First-principles data

## orthorhombic intermetallic La2Rh3PdGa4 (C222), gallium-site tin (Sn_Ga) (site 1 of 3), 1 out of 12
r2SCAN results
density of states within about 0.4 eV of the Fermi level: 0.587 states/eV per atom

## tetragonal intermetallic Mg4RhGa (I4/mcm)
TPSS results
density of states within about 0.4 eV of the Fermi level: 0.379 states/eV per atom